{"formula": "Ca3FeO4F", "sg": "I4/mcm, no. 140", "xc": "DFT-r2SCAN", "largest spin moment on one atom [μB]": 3.920}